First-principles data

According to PBEsol ΔSCF on r2SCAN+rVV10 geometries, a surface Zn atom (bonded to 2 O, and to 2 Cl of the adsorbate; 1.3 Å above the adsorbate-free surface's top heavy atom) beside the adsorbed product of the step TiCl3* → TiCl2* + Cl* (earlier: TiCl4 dissociates at its bond to Cl) on bare (10-10) facet of hexagonal wurtzite ZnO (coverage 0.75 per nm²) (remark: its lab check passed, but had no case like this; the product may have lower forms) has a Zn 2p3/2 chemical shift referenced to the substrate's own Zn 2p3/2 line of 1.60 eV.